Simulation summary

| Crystal | System | Method | Remark | Length of the shortest copper–copper bond [Å] | Maximum Cu–Cu bond length [Å] | Interatomic distance of the Cu-Cl bond (substrate to adsorbate) [Å] |
|---|---|---|---|---|---|---|
| pristine Cu(111) | surface Cu atom (bonded to 9 Cu, and to Cl of the adsorbate; level with the adsorbate-free surface's top heavy atom; one of 6 alike) beside reacted SOCl2 (split into OS (on Cu) and 2 × Cl (on Cu)), coverage 1.14 per nm² | r2SCAN+rVV10 | other products may be lower | 2.47 | 2.57 | 2.33 |